First-principles data

When Co$_{2}$Ge$_{2}$NiPtSi$_{2}$ (Pmm2) (1 + 1 superlattice) is calculated with DFT (PBEsol) (remark: doubtful), the density of states within about 0.4 eV of the Fermi level is 0.483 states/eV per atom and the spin polarisation near the Fermi level is -21.42 %.

We ran AM05 on AuPt (P$\bar{6}$m2) and found that its density of states within about 0.4 eV of the Fermi level is 0.593 states/eV per atom.

We ran DFT (PBE) on As$_{2}$CoCuP$_{2}$ (P$\bar{1}$) (2 + 2 superlattice) and found that its density of states within about 0.4 eV of the Fermi level is 0.324 states/eV per atom.

When BaSrPt2AsP (P-3m1) (2 + 2 superlattice) is calculated with DFT (PBE), the density of states within about 0.4 eV of the Fermi level is 0.552 states/eV per atom.